First-principles data

BaPbS$_{4}$ (C2, #5) by HSE06 with spin-orbit coupling => difference between the direct and fundamental band gaps (HSE06+SOC) 0.12 eV, HSE06 band gap reduction due to spin-orbit coupling 0.12 eV
Sc5Ti3N8 (R-3m) by DFT-r2SCAN => formation energy per atom -2.1 eV atom⁻¹